At the rev-vdW-DF2 level, Mo(NH2)(PF3) adsorbed on Mo/N-terminated β-Mo2N(001) (remark: some starts fell apart, so it may be short-lived) shows a ΔΦ (after minus before adsorption) at one adsorbate per 1.08 nm² of 0.08 eV.

According to r²SCAN on HSE06 geometries, the F-Zn pair ($\mathrm{F_{O}}$–$\mathrm{Zn_{Al}}$) in corundum (aluminum(III) oxide) (charge -1, spin 1/2, about C1 symmetry, nucleus: Al with 5 O at 1.83 to 2.00 Å, 3.27 Å from the atom with the most spin) (remark: this charge is never the stable one) has a Voronoi atomic spin population ρ of 0.176 electrons.

According to r²SCAN+rVV10, a Pt monomer at a close-packed step on Ni(100) (remark: this method missed its lab check on barriers) has an energy barrier for adatom hops across the upper terrace of 1.042 eV, an energy barrier for hops parallel to the step, at its lower edge of 0.523 eV, an E$_{a}$ for step descent by hopping (initial state at the upper step edge) of 1.602 eV, an E$_{ES}$ (hopping), descent saddle relative to terrace saddle of 0.563 eV, an E$_{a}$ for step descent by exchange (initial state at the upper step edge) of 0.882 eV and a saddle-point energy for step descent by exchange relative to the terrace-diffusion saddle point of -0.157 eV.

According to PBEsol on r²SCAN geometries, Ni diffusing by the vacancy mechanism in hexagonal hafnium metal [No. 194] (substituting for Hf, as a complex with a vacant Hf site) (remark: not checked against measurements) has an in-plane migration barrier, (001) plane of 0.71 eV, an upper bound on the migration barrier for three-dimensional diffusion of 0.78 eV, a maximum saddle-point energy of the dopant-moving jumps, with the lowest dopant–vacancy pair as zero of 0.71 eV and a solute–vacancy binding energy (positive = attractive) of 0.09 eV.

According to HSE06+D3(BJ), sulfur on the oxygen site near the a-HfO$_{2}$/1L-WS$_{2}$ interface (0.7 Å into the amorphous HfO2 from interface 1, at a site bonded to 2 Hf, Fermi level at the VBM of monolayer WS2, against orthorhombic S8 and O2 molecules) (remark: one site in one model; not converged with the cell's size; not checked against measurements) has a defect formation energy in charge state +2 of 0.88 eV.

According to r²SCAN + T-matrix and Boltzmann transport, Si at the O position in rhombohedral IGZO [No. 160] (ordered supercell, O site with 1 Zn + 3 In neighbours, charge state +4, Si relaxed off-site (interstitial–vacancy-like), free-carrier scattering excluded, 1×10²⁰ defects cm⁻³, direction-averaged) (remark: this method missed its lab check on dopants that give free carriers; the defect's scattering is probably a little low; the real, disordered material conducts heat much less well; rough, as an atom is too loosely held to be harmonic) has a phononic thermal conductivity k$_{ph}$ at 200 K of 15.8 W/(m K), a phononic thermal conductivity k$_{ph}$ at 400 K of 9.10 W/(m K) and a phononic thermal conductivity k$_{ph}$ at 600 K of 6.59 W/(m K).

According to HSE06 (partly with r²SCAN force constants) + T-matrix and Boltzmann transport, a Br substitutional in elemental silicon (q = +2, S = 1/2, n$_{def}$ = 1 × 10²⁰ cm⁻³, no scattering by free electrons or holes) (remark: the same calculation in r2SCAN missed its lab check on dopants that give free carriers; leaves out scattering by the defect's spin or reorientation; from a small supercell, whose images affect the defect strongly; rough, as an atom is too loosely held to be harmonic) has a suppression of the phonon thermal conductivity at 300 K of 66 % and a defect contribution to the thermal resistivity at 300 K of 11 m K/kW.

At the RPBE//r²SCAN+rVV10 level, the reaction 1/2 I2(g) → I(surface) on initially bare Ru(10-10), after adsorbing 2.2 I per nm² (0.92 nm² cell) (remark: r2SCAN+rVV10 missed its lab check; r2SCAN+rVV10's magnetism here may be an artefact) shows a mean ΔE$_{rxn}$ from zero up to this coverage of -1.90 eV and a mean reaction energy between 1.1 nm⁻² and this coverage of -1.89 eV.

At the HSE06-D3//r²SCAN+rVV10 level, AlEt3 adsorbed on bare GaN(10-10) (1.01 intact molecules per nm²) (remark: not checked against measurements; counts from the monomer, though the vapour can be largely dimers; at best metastable, as a reacted form is lower in r2SCAN+rVV10) shows an adsorption energy (negative if bound) of -3.07 eV.

At the r2SCAN level, Cu_Zn at the perfect screw dislocation in cubic zinc monosulfide [No. 216] (Burgers vector 1/2⟨110⟩, line along ⟨110⟩, core structure: shuffle set, in the middle of a six-membered ring, one defect per 15.2 Å of line) (remark: this method missed its lab check in Si) shows a dislocation binding energy of the defect with charge -1, positive if attractive of 0.27 eV and a dislocation binding energy of the defect with charge 0, positive if attractive of 0.47 eV.

At the r2SCAN level, polar orthorhombic (Pca21) HfO2 with Y on 12.5% of the cation sites and compensating vacancies on 3.12% of the O sites ((111) film at +2% biaxial strain, one quasi-random Hf28Y4O62 cell, uniform polarization reversal with oxygen crossing the cation planes, through Pbcm) (remark: not checked against measurements) shows a ferroelectric switching barrier of 205.2 meV per formula unit, an energy offset of the reversed-polarization state from the starting state, without dopant migration of 20.3 meV per formula unit and a P$_{sp}$ (half the switching charge along c) of 73.8 μC/cm².

According to r²SCAN ΔSCF on HSE06 geometries, an O atom (bonded to 1 Si at 1.67 Å and 2 Hf at 2.03 to 2.25 Å; 2.9 Å from the defect's centre; 0.2 Å into the amorphous SiO2 from the interface) at an O vacancy with added F (charge +1; 1.2 Å into the amorphous HfO2 from the interface) in a stack of bilayer of a-HfO$_{2}$ on top of a-SiO$_{2}$ (remark: atoms' shifts narrowly missed their lab check; one small model of the interface; includes a wider rearrangement of the stack; includes this model's interface dipole) has an O 1s core-level shift with respect to the mean binding energy in the interior of a-HfO$_{2}$ without the defect of 1.40 eV.